First-principles data

The (10-10) facet of hexagonal Fe3As [P63/mmc, hexagonal] (t_film = 8.7 Å) was studied in HSE (remark: doubtful), where its work function equals 4.6 eV.